Simulation summary

1. RuV2Ta [F-43m, no. 216], neutral vanadium vacancy defect (next to 4 Ru and 4 V), 32 atoms per supercell, pure elements as reference: DFT (PBEsol) formation energy 3.99 eV